Tl2RhF5 (space group C2/c, #15) by r2SCAN + spin-orbit coupling -> valence spin splitting 0.00 meV, valence spin splitting coefficient α 0.00 eV Å, conduction spin splitting 0.00 meV, conduction spin splitting coefficient α 0.00 eV Å
ordered K0.25Na0.5Li0.25H (space group Cmcm, #63) by r2SCAN + spin-orbit coupling -> valence spin splitting 0.00 meV, valence spin splitting coefficient α 0.00 eV Å, conduction spin splitting 0.00 meV, conduction spin splitting coefficient α 0.00 eV Å